Calculated properties

r2SCAN run on EuFeOSe (Cmc2_1) finished: formation energy = -1.82 eV/atom
r2SCAN run on Zr5Mn4Pd (P4/mmm) finished: formation energy = -0.14 eV/atom